First-principles data

r²SCAN gives B-type Sc2O3 [C2/m] an avg. Bader vol. (Sc) of 8.4 Å^3 and an avg. Bader vol. (O) of 12.8 Å^3.